Within HSE06, Ga on As's site near the interface of Al2O3 on As-terminated GaAs(001) (1.5 Å into the GaAs from interface 2, the lower As-terminated (001) face of GaAs against Al2O3, at a site bonded to 1 Al + 1 As + 2 Ga) (remark: one site in one model) is found to have a net spin moment (charge state -2) of 0.00 μB, a length of the Ga atom's shortest bond, to Ga (charge state -2) of 2.448 Å and an intrinsic atomic orbital (IAO) charge of the Ga atom (charge state -2) of -0.36 e.

one Ne atom on free-standing graphene with a four-atom hole (one C and its three neighbours) (noncovalently adsorbed) was studied in RPBE-D3(0) on r²SCAN+rVV10 geometries, where its net spin moment equals 0.01 μB.